Calculated properties

[vdW-DF-cx] ordered Ba0.5Sr0.5ZrO3 [Pmm2] (remark: doubtful: it includes the strain energy of another functional's geometry): energy relative to the I-42m structure = 13.21 meV/atom
[PET-MAD-S 1.6 (machine-learned potential)] CdIn2Se4 [I-4m2]: energy relative to the I-42m structure = 173.2 meV/atom
[DFT-PBE] NaLaZr2O6 [Imm2]: energy relative to the I-42m structure = -16.50 meV/atom